Calculated properties

Formula, System, Theory, Remark, Result
"Al(CH3)2I* → Al(CH3)2* + I*, Al/Cu-terminated η2-CuAl(001), axes b < c < a", -, r2SCAN+rVV10//rev-vdW-DF2, this method puts whole depositions too far uphill, ΔrE for separately adsorbed species 0.11 eV
surface step ZrI4* + AlH2* → AlH2I* + ZrI3* at the Al-terminated (110) facet of D0_23-type ZrAl3, -, optB88-vdW//rev-vdW-DF2, this method puts whole depositions too far uphill, ΔrE for separately adsorbed species 0.01 eV
Si(110) with every top Si atom bearing a single H, "etch step (*Si)(*SiH)SiBr2 + Br(g) → Si-Br-Si, with the radical bridging the two atoms whose bond has parted (Br• breaking the Si-Si chain bond; once the site has reacted with 1 HBr), surface unit cell of 1.25 nm²", RPBE//r2SCAN+rVV10, not checked against measurements; other bonds change too; without the halogen atom's spin-orbit coupling, reaction energy relative to the separated reactants -1.40 eV
"4H-SiC(0001), with one H on each top Si atom", "etch step (*C)2SiF2 + HF(g) + H2O(g) → (*C)SiF3 + *CH + H2O(g) (HF breaking the Si-C back bond, with H2O as the proton's relay; once the site has reacted with 1 HF), 0.98 nm² cell", rev-vdW-DF2//r2SCAN+rVV10, not checked against measurements; on the hexagonally stacked one of this polytype's two terraces, net energy change from separated reactants to separated products at the best site located -0.75 eV
CH* → C* + H* on O-precovered Ir(111) (9.7 O atoms/nm²), 1.03 nm² surface supercell, RPBE//rev-vdW-DF2, "not checked against measurements; the layer rearranges into a higher form than its reference, and a lower one may exist; the search may have missed a lower arrangement of the layer", ΔrE for separately adsorbed species 1.66 eV
reaction of adsorbed cyclo[CH2CH2CHCHCH2CHCHCH] with adsorbed O to adsorbed cyclo[CH2CHCHCH2CHCHCHCH] and OH on Rh(100), -, optB88-vdW//rev-vdW-DF2, not checked against measurements, ΔrE for separately adsorbed species -0.59 eV
reaction Ru(acac)2(CO)2* → Ru(acac)2(CO)* + CO* on Ru(10-11), acac: acetylacetonate, rev-vdW-DF2, this method puts whole depositions too far uphill, ΔrE for separately adsorbed species -0.97 eV
reaction Ni(dmap)* → Ni* + dmap* on Al/Ni-terminated NiAl(110) precovered with 5.3 Al(CH3) per nm², "0.94 nm² cell, dmap: 1-dimethylamino-2-propoxide", optB88-vdW//rev-vdW-DF2, this method puts whole depositions too far uphill; an adsorbed state may be short-lived, ΔrE for separately adsorbed species -0.52 eV
"bare Ge(111), with adatoms and rest atoms (2×2)", "etch step ClF3(g) → ClF (near the surface, with no covalent bond to it) + 2 F (each on 1 Ge) (ClF3 breaking its Cl-F bond), 1.66 nm² supercell", rev-vdW-DF2//r2SCAN+rVV10, not checked against measurements, product energy relative to the separated reactants -5.24 eV
SnO2 with an amorphous structure, "reaction Sn-O + HBr → Sn-Br + H-O of one molecule with one Sn-O bond, one bond selected for low E_product, r = 1.98 Å, θ(Sn–O–Sn) = 125°, nearest neighbors of attacked Sn: 6 O, of leaving O: 2 Sn", rev-vdW-DF2 on r2SCAN+rVV10 geometries, the same calculation in r2SCAN+rVV10 missed its lab check on reaction energies; a learned potential made the glass; other bonds change too; the search is unsure in glasses with a metal; the molecule falls apart with no barrier; includes a lasting rearrangement of the glass, overall reaction energy from the free gas molecule and guest-free glass to the product (negative if downhill) 0.18 eV
reaction Mo(CH3C(CH2)(CH3)N)((CH3)3CN)(N(CH3)2)2* → Mo((CH3)3CN)(N(CH3)2)2* + CH3C(CH2)(CH3)N* on Si-terminated Mo5Si3(110), -, r2SCAN+rVV10//rev-vdW-DF2, this method puts whole depositions too far uphill, ΔrE for separately adsorbed species -1.22 eV
the reaction MoH2Cp2* + H* → MoHCp2* + H2* on Mo/Si-terminated tetragonal MoSi2(110), -, rev-vdW-DF2, this method puts whole depositions too far uphill, ΔrE for separately adsorbed species 0.19 eV
surface reaction SiH3N(C(CH3)(NCH3))(CH3)(ads) → SiH2N(C(CH3)(NCH3))(CH3)(ads) + H(ads) on CoSi2(110) (Co/Si termination), -, RPBE//rev-vdW-DF2, not checked against measurements, ΔrE for separately adsorbed species -1.25 eV
bare GaAs(110), "etch step (*As)2(*AsH)GaCl → the surface without it + GaCl(g) (GaCl leaving; once the site has reacted with 1 HCl), 1.35 nm² cell", HSE06-D3(BJ)//r2SCAN+rVV10, not checked against measurements; it's only for a move to another site, reaction energy to the pre-desorption adsorbed state 1.82 eV
bond scission in adsorbed CH3CH2CH2C yielding CH3CH2CHC* + H* on the Ni/Si termination of NiSi(010) (Miller indices for b < a < c), -, r2SCAN+rVV10//rev-vdW-DF2, not checked against measurements, ΔrE for separately adsorbed species -0.34 eV
dissociation of adsorbed CF2O into adsorbed CFO and F on Pt(111), -, optB88-vdW//rev-vdW-DF2, not checked against measurements, ΔrE for separately adsorbed species -0.02 eV
otherwise clean GaN(11-20) surface, "reaction Cl* + H* → HCl(g) (recombinative desorption) at two bonded surface atoms (Ga-Cl and N-H), surface cell area 1.14 nm²", RPBE//r2SCAN+rVV10, not checked against measurements; other bonds change too, reaction energy with products at infinite separation 1.76 eV; pre-desorption reaction energy (to adsorbed products) 1.81 eV; desorption energy of the gaseous product -0.05 eV
"bare diamond(100), with symmetric dimers (2×1)", "etch step O3(g) → O (on 1 C) + O2 (on 1 C) (O3 breaking its O-O bond), surface unit cell of 1.01 nm²", RPBE//r2SCAN+rVV10, not checked against measurements; its electronic state is in doubt; r2SCAN+rVV10's magnetism here may be an artefact, reaction energy relative to the separated reactants -3.57 eV
β-Si3N4(0001) surface terminated with 6.0 F and 6.0 NH per nm², "etch step (*N)2(*NH)SiF + Cl(g) → (*N)2SiClF + *NH• (Cl• breaking the Si-N back bond (to *NH), from the Si side), surface unit cell of 1.50 nm²", rev-vdW-DF2//r2SCAN+rVV10, not checked against measurements; other bonds change too; without the halogen atom's spin-orbit coupling, reaction energy relative to the separated reactants 3.26 eV
Al(C2H5)Cl2(ads) → Al(C2H5)Cl(ads) + Cl(ads) on RuAl(110) with mixed Al/Ru termination, -, rev-vdW-DF2, this method puts whole depositions too far uphill, ΔrE for separately adsorbed species 0.10 eV
SiH2Cl(ads) → SiHCl(ads) + H(ads) on Ti5Si3(0001) with mixed Si/Ti termination, -, optB88-vdW//rev-vdW-DF2, not checked against measurements; the program warned about an electronic state, ΔrE for separately adsorbed species -0.83 eV
elementary step CH3OH* + * → CH2OH* + H* on Ni2Al3(10-11) with Al termination, -, RPBE//rev-vdW-DF2, not checked against measurements, ΔrE for separately adsorbed species -0.39 eV
the reaction SiH3CH3* → CH3* + SiH3* on Co/Si-terminated CoSi(100) precovered with 2.6 acac per nm², "1.56 nm² cell, acac: acetylacetonate", rev-vdW-DF2, not checked against measurements, ΔrE for separately adsorbed species 0.62 eV
the reaction CH2CH* → C2H2* + H* on Si/Ti-terminated C54-TiSi2(131) (axes a < b < c), -, r2SCAN+rVV10//rev-vdW-DF2, not checked against measurements, ΔrE for separately adsorbed species 0.15 eV
"dried amorphous SiO2, with strained, exposed Si and 1.4 free OH per nm²", "reaction O-H* + WF6 → O-WF5* + HF (first ligand exchange), 1.45 nm² surface cell", HSE06-D3(BJ)//r2SCAN+rVV10, not checked against measurements; one patch of a glass that a learned potential made, "energy of reaction ΔEr (reactants and products both separated) -0.40 eV; energy change on going from infinitely separated reactants to surface-bound products, before any desorb -0.83 eV; desorption energy of the gas-phase product 0.42 eV"
decomposition of AlH(CH3)2* to AlH(CH3)* + CH3* on CH3-covered Al/Co-terminated CoAl(110) at 6.6 CH3/nm², 0.91 nm² surface supercell, r2SCAN+rVV10//rev-vdW-DF2, "this method puts whole depositions too far uphill; the layer rearranges into a higher form than its reference, and a lower one may exist; the slab's lower magnetic state isn't used", ΔrE for separately adsorbed species 0.29 eV
breakdown of Hf(NH3)Cl4 already adsorbed on Hf/N-terminated HfN(100) into HfCl4* and NH3*, -, r2SCAN+rVV10//rev-vdW-DF2, this method puts whole depositions too far uphill, ΔrE for separately adsorbed species 0.12 eV
reaction H2* → 2 H* on Al/Cu-terminated θ-CuAl2(101), -, RPBE//rev-vdW-DF2, not checked against measurements, ΔrE for separately adsorbed species -0.34 eV
dissociation of adsorbed CH2CHCH into CHCHCH* and H* on Ni-terminated δ-Ni2Si(100) (lattice parameters b < a < c) bearing 15.3 Si atoms per nm², 1.05 nm² surface supercell, RPBE//rev-vdW-DF2, not checked against measurements; the surface itself rearranges, ΔrE for separately adsorbed species 0.25 eV
silicon-rich hydrogenated amorphous silicon nitride (SiN:H) with 13% H (modelled as Si52N56H16), "reaction Si-N + HCl → Si-Cl + H-N of one molecule with one Si-N bond, at one 1.73 Å bond picked as typical, with the attacked Si bonded to 1 H, 2 N and 1 Si, and the leaving N to 3 Si at angles of 108° and 127° to the bond", r2SCAN on r2SCAN+rVV10 geometries, the same calculation in r2SCAN+rVV10 missed its lab check on reaction energies; the glass is a bond-switching model; the attacked bond doesn't fully break, overall reaction energy from the free gas molecule and guest-free glass to the product (negative if downhill) 1.26 eV
"hydroxylated m-HfO2(-111) slab carrying 2.3 terminal OH, 2.3 bridging OH and 2.3 H2O per square nanometre", "reaction O-H* + AlCl3 → O-AlCl2* + HCl (first ligand exchange), 1.31 nm² surface cell", HSE06-D3(BJ)//r2SCAN+rVV10, not checked against measurements; other bonds change too, "energy of reaction ΔEr (reactants and products both separated) -2.20 eV; energy change on going from infinitely separated reactants to surface-bound products, before any desorb -2.87 eV; desorption energy of the gas-phase product 0.67 eV"